When the reaction iPrOH → OiPr* + H* (by O-H scission, opening one of the surface's Si-O bonds; iPrOH = isopropanol) on methylated a-SiO$_2$ (SiOCH model) with 2.8 Si-CH$_3$ and 1.4 OH per nm² (1.45 nm² cell, gas at 10 Pa) is calculated with transition-state theory on ωB97M-V//r2SCAN+rVV10 (remark: r2SCAN+rVV10 missed its lab check on sticking probabilities; one patch of a glass that a learned potential made; the slab may have a lower form; with estimated vibrations), the log10 of the forward rate constant from the adsorbed state (s⁻¹) at 250 °C is -2.6. When the reaction Ru(CO)3(tmm·H)* + H2 → RuH(CO)3* + tmm·H2 on β-Si3N4(0001) with 6.0 OH and 6.0 NH per nm², carrying the product of O-H* + Ru(tmm)(CO)3 → O-Ru(CO)3(tmm·H)* (1.50 nm² cell, gas at 10 Pa) is calculated with transition-state theory on HSE06-D3(BJ)//r2SCAN+rVV10 (remark: not checked against measurements; the slab has a lower form; with estimated vibrations), the log10 of the forward rate constant from the adsorbed state (s⁻¹) at 250 °C is -0.5.